Calculated properties

crystal	system	method	remark	IR intensity per cell with the field normal to the surface [km/mol]
Q³ α-cristobalite SiO2(101) surface (4.9 SiOH nm⁻²)	band of the Si-O stretch of O bonded to Hf and Si (mixed with the Hf-O stretch of O bonded to Hf and Si; one mode per cell) at the reacting site after the step Hf-O-H* + AlMe3 → Hf-O-AlMe2* + CH4 (earlier: HfCl4 binds at O-H and loses Cl as HCl, then H2O replaces the grafted group's Cl with OH, releasing HCl (three times)), 1.6 nm² cell	DFT (PBEsol)	not checked against measurements; the product may have lower forms	220